Calculated properties

| Compound | System | Theory | Remark | Result |
|---|---|---|---|---|
| unsupported 12-cation-layer (101) slab cleaved from ferroelectric o-HfO2 (Pca21) | c as the polar axis, unpassivated | r2SCAN+rVV10 | the same calculation in HSE06 missed its lab check; it may have no barrier to the lower form; only metastable; the k-mesh can miss a band edge | ionization energy from the bulk VBM at the positive polar surface 4.69 eV; ionisation energy I from bulk E_v at the surface with negative bound charge 8.79 eV |
| free-standing (201) slab of antipolar orthorhombic (Pbca) Hf0.5Zr0.5O2 with 7 cation layers | Miller indices referred to a 10.0 × 5.2 × 5.1 Å cell, alternating Hf and Zr planes, clean surface | r2SCAN+rVV10 | not checked against measurements; the k-mesh can miss a band edge | ionization potential (IP) at the face with the higher vacuum level 6.10 eV; lower of the two faces' vacuum levels minus the valence band edge energy 6.06 eV; E_vac − E_CBM at the surface with the higher vacuum level 1.95 eV; electron affinity χ at the face with the lower vacuum level 1.91 eV; calculated band gap (counting any surface states) 4.16 eV |
| unsupported 8-cation-layer (110) slab cleaved from ferroelectric o-ZrO2 (Pca21) | top and bottom surfaces each with 4 adsorbed H2O per 37 Å² cell, polar direction c | r2SCAN+rVV10 | not checked against measurements; some molecules are loosely bound and turn easily; sensitive to the arrangement of H; the k-mesh can miss a band edge | IP (average of both sides) 6.86 eV; EA (average of both surfaces) 2.33 eV; calculated band gap (counting any surface states) 4.53 eV |